Q: What does r²SCAN give for Lu₁₁Y₅O₂₄ [C2]?
A: The slope of Eg versus pressure is 18.9 meV/GPa, the calculated dE_g/d ln V is -3.02 eV, the calculated rate of change of the minimum vertical gap with the natural logarithm of volume is -3.02 eV and the bulk modulus of elasticity is 160 GPa.